First-principles data

Calculations on Rh4SnSb3 in Pm with DFT-r2SCAN yield a density of 10.04 g/cm³, an energy above competing phases of -9 meV/atom, a cohesive energy of 4.63 eV/atom and a states at Fermi level of 0.42 per eV per atom.
Calculations on ScCuIn2 in I4/mmm with r2SCAN+rVV10 yield a volume of 19 Å³/atom.